Computed values

Compound & Space group & Case & Method & Result \\
\hline
Ti2CSi & Pmc21 & (010) surface, 14.1 Å film & RPBE & electronic density of states near the Fermi level (within about 0.2 eV) 0.510 states/eV per atom \\
MgP$_{2}$SnS$_{6}$ & - & substitutional Hg on the P site in a sheet, 1 out of 6 & DFT (r2SCAN) & E$_{vac}$ − E$_{F}$ 5.51 eV \\